We ran RPBE//rev-vdW-DF2 on C$_{2}$H$_{4}$(a) → 2 CH$_{2}$(a) over Mo(110) (remark: not checked against measurements) and found that its reaction energy for separately adsorbed reactants and products is -0.06 eV. When the gas-phase dissociative electron attachment e⁻ + SiF2(OSiMe3) → SiF(OSiMe3)⁻ + F is calculated with r2SCAN-D4//ωB97X-D3(BJ) (remark: not checked against measurements), the minimum energy thermochemically required for the reaction at 0 K is 4.57 eV. We ran optB88-vdW//rev-vdW-DF2 on the reaction Al(N(CH3)2)3F* → Al(N(CH3)2)2F* + N(CH3)2* on Al-terminated γ-TiAl(110) (remark: this method puts whole depositions too far uphill) and found that its reaction energy for separately adsorbed reactants and products is -0.51 eV. When a freestanding (100)-oriented cubic fluorite CeO$_{2}$ (Fm-3m) film 5 cation layers thick (before adsorption) is calculated with one-shot HSE06 on r2SCAN+rVV10 orbitals and geometries (remark: not checked against measurements), the surface energy σ (mean of both faces) is 1.5 J m⁻² and the energy relative to the bulk cubic (fluorite, Fm-3m) phase is 548.8 meV per cation. We ran B2GP-PLYP-D3(BJ)//ωB97X-D3(BJ) on SH⁻ formation via Al atom loss upon electron attachment to gas-phase Al(SH) (remark: not checked against measurements) and found that its minimum energy thermochemically required for the reaction at 0 K is 1.68 eV. We ran CCSD(T)//ωB97X-D3(BJ) on SiCl$_{2}$I⁺ formation from gas-phase SiCl$_{2}$BrI (e⁻ + SiCl$_{2}$BrI → SiCl$_{2}$I⁺ + Br + 2e⁻) (remark: not checked against measurements) and found that its minimum energy thermochemically required for the reaction at 0 K is 11.35 eV. We ran harmonic transition-state theory on RPBE//rev-vdW-DF2 on the surface dissociation step CH$_{3}$C(CH$_{2}$)NCCHN* + * → CH$_{3}$C(CH)NCCHN* + H* on Co/Si-terminated CoSi(100) and found that its base-10 logarithm of the forward reaction rate constant in s⁻¹ at 200 °C is 8.4, its base-10 logarithm of the forward reaction rate constant in s⁻¹ at 300 °C is 9.4, its base-10 logarithm of the forward reaction rate constant in s⁻¹ at 400 °C is 10.1 and its 300 °C reverse rate constant per site at unit coverages, log10(k/s⁻¹) is 11.6. When the reaction CHOH* → COH* + H* on Ru(0001) is calculated with rev-vdW-DF2 (remark: the saddle is mainly another motion than the bond's breaking), the d$_{TS}$(C-H), breaking bond is 1.14 Å, the TS imaginary mode frequency with a frozen slab (absolute value) is 268 cm-1, the q$_{ads}$(TS), net Bader charge is -0.40 e and the ZPE difference between transition state and initial state is -0.06 eV. When oxygen interstitial defect in amorphous In-Ga-Zn oxide of metal composition In:Ga:Zn = 2:1:2 (incorporated as peroxide when the defect charge is 0, one O forming bonds of 1.94 and 1.95 Å to Zn, the other of 1.90 Å to Ga and 2.10 Å to Zn) is calculated with DFT-r2SCAN (remark: a learned potential made the glass; not checked against measurements, and a related check on crystals missed; a single hole may be bound too weakly; one site in one model), the (0/-) defect level below the bottom of the conduction band is 0.13 eV, the (-/2-) defect level below the bottom of the conduction band is 0.79 eV, the (0/-) defect level above the top of the valence band is 1.03 eV and the (-/2-) defect level above the top of the valence band is 0.37 eV. When an N atom (in C8H25HfN4; bonded to 2 C and Hf) of reacted Hf(NMe2)4 (turned into C8H25HfN4 (with H from the slab, on O)) on 4H-SiC(0001), with one OH on each top Si atom (coverage 1.02 per nm²) is calculated with HSE06 ΔSCF on r2SCAN+rVV10 geometries (remark: its lab check passed, but had no case like this; an idealized termination; other products may be lower), the N 1s BE (vs. E$_{vac}$ of the adsorbate-free surface, one-point calibration to experiment) is 402.36 eV. When the gas-phase reaction CH3CH(CH3)CH2CH(CH3)CH3 → CH3CH(CH2)CH3 + CH3CHCH3 is calculated with ωB97M(2)//PBE0-D3(BJ), the enthalpy of reaction at 298 K is 369.1 kJ/mol. When an O atom (bonded to 1 In, 1 Ga and 1 Zn; 3.39 Å from the defect) at an O vacancy (charge 0; the missing O was bonded to 2 Ga and 1 Zn; nearest metals Ga at 1.5 Å, Ga at 1.6 Å, Zn at 2.1 Å, Zn at 3.4 Å and Ga at 3.5 Å) in amorphous In-Ga-Zn oxide (In:Ga:Zn = 1:2:1) is calculated with LAK on r2SCAN geometries (remark: such values missed their lab check; a learned potential made the glass), the ¹⁷O quadrupolar coupling constant C_Q is 4.62 MHz.